Simulation summary

[HSE06] BBaCu₂P (space group I4mm): density of states within about 0.2 eV of the Fermi energy = 0.323 states/eV per atom
[rVV10] B₃CW₆ (space group Amm2): density of states within about 0.2 eV of the Fermi energy = 0.525 states/eV per atom
[TPSS] VNbMo6 (space group Amm2): density of states within about 0.2 eV of the Fermi energy = 0.534 states/eV per atom
[LDA] CGe₂Si (space group Pmm2), (001) biaxial strain, ε∥ = +3%, ε⊥ = 0: density of states within about 0.2 eV of the Fermi energy = 0.230 states/eV per atom, Fermi-surface average of vF = 8.465 10⁵ m/s
[r²SCAN] C₃Mo₃Ta₂V (space group P3m1), keeping the Ta₂Nb₃VC₃ lattice: density of states within about 0.2 eV of the Fermi energy = 0.468 states/eV per atom
[SCAN] B₂C₂La (space group P4/mbm): density of states within about 0.2 eV of the Fermi energy = 0.186 states/eV per atom
[LDA] AgGaSnY (space group Pmmm), keeping the MgYGaSn lattice: density of states within about 0.2 eV of the Fermi energy = 0.418 states/eV per atom, Fermi-surface average of vF = 7.073 10⁵ m/s
[PBEsol] MgCd3 (space group Pm-3m), on the lattice of MgIn3: density of states within about 0.2 eV of the Fermi energy = 0.413 states/eV per atom, Fermi-surface average of vF = 12.30 10⁵ m/s
[r2SCAN+SOC] PtSr₂Zn (space group Amm2): density of states within about 0.2 eV of the Fermi energy = 0.552 states/eV per atom, Fermi-surface average of vF = 4.427 10⁵ m/s
[LDA] V2Ni3 (space group I4/mmm), on the lattice of V2Pd3: density of states within about 0.2 eV of the Fermi energy = 1.250 states/eV per atom
[rev-vdW-DF2] LaN₃W (space group Pm): density of states within about 0.2 eV of the Fermi energy = 0.025 states/eV per atom
[r²SCAN] MgPd₂V (space group P4/mmm): density of states within about 0.2 eV of the Fermi energy = 0.711 states/eV per atom, Drude plasma energy ħω_p averaged over directions = 4.813 eV, intraband plasma energy for polarisation parallel to the basal plane = 4.849 eV, Drude ħω_p (c-axis component) = 4.740 eV, directionally averaged resistivity–mean free path product = 10.38 10⁻¹⁶ Ω m², product of resistivity and electron mean free path in the ab plane = 9.626 10⁻¹⁶ Ω m²
[HSE06] SrAl (space group R-3m): density of states within about 0.2 eV of the Fermi energy = 0.396 states/eV per atom, Fermi-surface average of vF = 4.046 10⁵ m/s
[LDA] Ba₂Zn₃ (space group R3̄m), keeping the Ba₂Au₃ lattice: density of states within about 0.2 eV of the Fermi energy = 1.007 states/eV per atom
[HISS] GaInNSb (space group P4/nmm): density of states within about 0.2 eV of the Fermi energy = 0.195 states/eV per atom, elastic stiffness constant C11 = 99.17 GPa, elastic stiffness constant C12 = 122.3 GPa, elastic stiffness constant C13 = 37.87 GPa, elastic stiffness constant C33 = 47.76 GPa, elastic stiffness constant C44 = 39.50 GPa
[r2SCAN+SOC] Ti2ZrC (space group P63/mmc): density of states within about 0.2 eV of the Fermi energy = 0.625 states/eV per atom
[PBEsol] NaS₃ (space group Imm2): density of states within about 0.2 eV of the Fermi energy = 0.149 states/eV per atom
[LDA] In₂TaTi₃ (space group P4/mmm), external pressure of 2.5 GPa: density of states within about 0.2 eV of the Fermi energy = 0.721 states/eV per atom
[HSE06] AlCo₂Si₂ (space group P3̄m1), (101̄0) biaxial strain, ε∥ = +1.5%, ε⊥ = 0: density of states within about 0.2 eV of the Fermi energy = 0.224 states/eV per atom, E(ε) − E(0) = 8.413 meV/atom, average in-plane stress (tensile positive) = 7.274 GPa
[r2SCAN+rVV10] OSn₄ (space group Pm3̄m): density of states within about 0.2 eV of the Fermi energy = 0.296 states/eV per atom
[vdW-DF] HfS₂Te₂W (space group P3m1): density of states within about 0.2 eV of the Fermi energy = 0.313 states/eV per atom
[BEEF-vdW] AsGa₃InN₃ (space group P3m1), keeping the InAl₃N₃As lattice: density of states within about 0.2 eV of the Fermi energy = 0.113 states/eV per atom
[OFR2] Mo₃Nb₄Pt (space group Pmmm): density of states within about 0.2 eV of the Fermi energy = 0.700 states/eV per atom
[PBEsol] GaGeSb (space group P3̄m1): density of states within about 0.2 eV of the Fermi energy = 0.077 states/eV per atom, polycrystalline shear modulus in the Voigt-Reuss-Hill approximation = 31.17 GPa, Young's modulus E in the Hill approximation = 78.49 GPa, elastic stiffness constant C11 = 97.14 GPa, elastic stiffness constant C12 = 32.32 GPa, elastic stiffness constant C13 = 30.35 GPa